At the HSE06@PBE level, K6ZnS4 in P6_3mc (+1.5% axial strain in the [11-20] direction) shows a calculated band-gap energy of 3.0 eV.